DFT results

When PtNiCu2Al4 (space group Pmm2) (+4.5% shear strain between [001] and [010]) is calculated with DFT-r2SCAN, the density of states within about 0.2 eV of the Fermi level is 0.239 states/eV per atom.

When GeAs2S2Te2 (space group R3m) (at 1.5 GPa) is calculated with rVV10 (remark: doubtful), the density of states within about 0.2 eV of the Fermi level is 0.074 states/eV per atom.

We ran DFT-PBEsol on HfZrSnS6 (space group P3m1) and found that its density of states within about 0.2 eV of the Fermi level is 0.387 states/eV per atom.

We ran optB88-vdW on B1 InAs and found that its density of states within about 0.2 eV of the Fermi level is 0.623 states/eV per atom, its mean Fermi velocity is 7.913 10⁵ m/s and its energy relative to the wurtzite structure is 149.2 meV/atom.